Computed values

We ran r2SCAN (VASP, on a learned potential's structure, mesh: 4) on Si migration along the Si²⁺–O–Si⁴⁺ path at the Si(001)/SiO2 interface (model A, across-type path 19, Si–O–Si angle 144°) and found that its formation energy relative to the atom in crystalline Si is 4.35 eV.